1. BMoTi (Cmcm, No. 63): DFT (r2SCAN) formation enthalpy -0.63 eV atom⁻¹
2. HSiY2 (Cmcm, No. 63): DFT (r2SCAN) volume 19.8 A^3/atom
3. Ba4Hf3O10 (I4/mmm, No. 139): a photodiode's simulation (drift-diffusion, with HSE06's gap and AMSET on r2SCAN's bands) (remark: for evenly absorbed light, since the calculation absorbs none) photodiode cut-off frequency 0.58 GHz, saturation current density J_sat 389.4 A/cm²
4. silver aluminium oxide (P63/mmc, No. 194): r2SCAN0 formation enthalpy -2.21 eV atom⁻¹
5. Ca2InN4P (P21, No. 4): DFT (r2SCAN) net spin moment 0.00 μB/atom
6. HgAu2SiTeSe3 (Cm), (010) surface: r2SCAN+rVV10 γ_surf 0.35 J/m2
7. SSc2Si (Cmcm, No. 63): r2SCAN+rVV10 shear elastic modulus 72 GPa, Young's modulus (Y) 177 GPa
8. La2O4Sr (Pnma, No. 62): hybrid DFT (HSE06) calculated minimum direct energy gap 4.85 eV, density 6.08 g/cm³, energy relative to competing phases 59 meV/atom